Computed values

With HSE06+D3(BJ), we obtain for Ca2Mn3ReO16 (Cm) (remark: doubtful: it includes the strain energy of another functional's geometry) an alloy formation enthalpy from the P-3m1 parent compounds CaMn2O8 and CaRe2O8 of 0.689 meV atom⁻¹.